{"formula": "monoclinic HfO2", "sg": "P21/c", "case": "Ca on Hf's site, in its lowest form at each charge", "xc": "HSE06", "remark": "a doubtful state; not checked against measurements", "ε(0/-2) − E_VBM at ΔV/V = -1.5% (hydrostatic) [eV]": 1.262, "ε(0/-2) − E_VBM at ΔV/V = +1.5% (hydrostatic) [eV]": 1.203, "(0/-2) charge transition level above the VBM at -2% biaxial strain in the (001) plane [eV]": 1.332, "(0/-2) charge transition level above the VBM at +2% biaxial strain in the (001) plane [eV]": 1.183, "defect level E(0/-2) − E_v, uniaxially stressed along [100] to -1% strain [eV]": 1.265, "defect level E(0/-2) − E_v, uniaxially stressed along [100] to +1% strain [eV]": 1.195}